NbCo₂Al₃ (P4/mmm), V_Co⁰, 24-atom cell, from the pure elements by r²SCAN => formation energy 1.15 eV
stannite-type Cu₂HgSnSe₄, Pt_Cu, 1 in 8 by HSE06 => calculated energy of the lowest unoccupied state relative to the highest occupied state 0.000 eV